crystal  case  theory  result
Cl-Si(100) surface (2×1, 1 Cl on each dimer atom)  etch step (*Si)2(*SiCl)SiCl + CF2(g) → (*Si)(*SiCl)SiCl-CF2-*Si (CF2 inserting into the Si-Si back bond), periodic slab with a lateral area of 1.18 nm²  r2SCAN+rVV10  length of the new Si-C bond in the product (shorter of two) 1.90 Å; length of the new Si-C bond in the product (longer of two) 1.94 Å
otherwise hydrogen-covered (0001) face of 4H-SiC with bilayer steps  reaction SiCl2(g) → SiCl2* (addition to dangling bonds; one Si atom bonds to the bare site) at a bare C atom at a step's edge, C-H at a neighbouring site, 2.62 nm² periodic surface cell  r2SCAN+rVV10  length of the new Si-C bond in the product 1.90 Å